DFT results

Ta on free-standing 1L h-BN with a V_B under +2% biaxial strain (tensile) was studied in RPBE on r²SCAN+rVV10 geometries (remark: not checked against measurements; assumes that the spin changes freely; leaving the opening costs more), where its barrier to cross the sheet from its landing position equals 0.81 eV.